Calculated properties

DFT (PBEsol) run on Ta2W3N5 (space group P-6m2) finished: bulk modulus B = 387 GPa
SevenNet-0 (machine-learned potential) run on Be2CdZnTe4 (space group P3m1, no. 156) finished: bulk modulus B = 45 GPa
MACE-MPA-0 (machine-learned potential) run on TiAu4Al (space group Cmmm, no. 65) finished: bulk modulus B = 162 GPa
hybrid DFT (HSE06) run on YRu (space group P63/mmc) finished: bulk modulus B = 106 GPa
DFT (PBEsol) run on YAgGe2S4 (space group P2/m, no. 10) finished: bulk modulus B = 76 GPa
PET-OMat-S (machine-learned potential) run on VCr7 (space group I4/mmm) finished: bulk modulus B = 216 GPa
DFT (PBEsol) run on CuHg2InSe4 (space group I-4, no. 82) finished: bulk modulus B = 57 GPa
DFT (r2SCAN) run on Sc3GaN4 (space group Cmmm, no. 65) finished: bulk modulus B = 213 GPa
SG4 run on Sc2PbSnO6 (space group R3) finished: bulk modulus B = 146 GPa
PET-OMAD-S (machine-learned potential) run on β-beryllium oxide finished: bulk modulus B = 199 GPa; vs measured: BeO (wurtzite, P63mc): bulk modulus = 224 GPa
hybrid DFT (HSE06) run on Cs2Rb2BeP2 (space group R-3m) finished: bulk modulus B = 15 GPa
DFT (PBEsol) run on Pb5S3Se2 (space group C2/m, no. 12) finished: bulk modulus B = 57 GPa
MACE-MPA-0 (machine-learned potential) run on Ga2BAlN3As (space group Pm, no. 6) finished: bulk modulus B = 120 GPa
DFT (PBEsol) run on ZnCd2SeTe2 (space group P3m1) finished: bulk modulus B = 45 GPa
PET-MAD-S 1.6 (machine-learned potential) run on Sc4Zn3Mg (space group R-3m, no. 166) finished: bulk modulus B = 66 GPa
MACE-MPA-0 (machine-learned potential) run on CdYAl (space group P6_3/mmc, no. 194) finished: bulk modulus B = 56 GPa
DFT (PBEsol) run on In2GaPAs2 (space group P3m1) finished: bulk modulus B = 62 GPa
DFT (PBEsol) run on Ba4Bi3SbO10 (space group P1, no. 1) finished: bulk modulus B = 49 GPa
SevenNet-0 (machine-learned potential) run on ScInSSe (space group R3m, no. 160) finished: bulk modulus B = 31 GPa
DFT (PBEsol) run on Ba2Bi2O5 (space group P4/mmm, no. 123) finished: bulk modulus B = 86 GPa
DFT (PBEsol) run on LiMoOsAl (space group F-43m, no. 216) finished: bulk modulus B = 201 GPa
MACE-MPA-0 (machine-learned potential) run on YLaCu (space group Cmcm) (remark: doubtful: it relaxed to a cell whose proportions differ from the given one's by over 8%) finished: bulk modulus B = 45 GPa
SevenNet-0 (machine-learned potential) run on In2AlGaSe4 (space group P1, no. 1) finished: bulk modulus B = 14 GPa
hybrid DFT (HSE06) run on V2Rh3 (space group Immm, no. 71) finished: bulk modulus B = 263 GPa
PET-OMat-S (machine-learned potential) run on Ca2AuGa (space group Fm-3m, no. 225) finished: bulk modulus B = 42 GPa
DFT (r2SCAN) run on Nb2W (space group I4/mmm) finished: bulk modulus B = 213 GPa
DFT (PBEsol) run on MgScCu2 (space group Fm-3m, no. 225) finished: bulk modulus B = 89 GPa
DFT (PBEsol) run on Au2CdSnSeTe3 (space group Cm, no. 8) finished: bulk modulus B = 49 GPa
MACE-MPA-0 (machine-learned potential) run on Ti2TaRe3 (space group P3m1, no. 156) finished: bulk modulus B = 267 GPa
SevenNet-0 (machine-learned potential) run on Nb2Pb (space group I4/mmm) finished: bulk modulus B = 128 GPa
DFT (PBEsol) run on Co2Ga2Ge (space group P-3m1, no. 164) finished: bulk modulus B = 164 GPa
DFT-LDA run on Sr3AlO (space group Pm-3m, no. 221) finished: bulk modulus B = 48 GPa